α-cristobalite SiO2(101) with 4.9 single silanols per nm², band of the Si-O stretch of OH bonded to Si (mixed with the motion of the slab's own bonds; the higher in wavenumber of 2 such; 2 modes per cell) at the reacting site after the step O-SiMe3* + SiH2Cl2 → O-SiH2Cl* + SiMe3Cl (earlier: SiMe3(NMe2) binds at O-H and loses NMe2 as HNMe2), 1.6 nm² cell
functional: rev-vdW-DF2
remark: not checked against measurements; the product may have lower forms
I_IR per cell (E ⊥ surface): 63 km/mol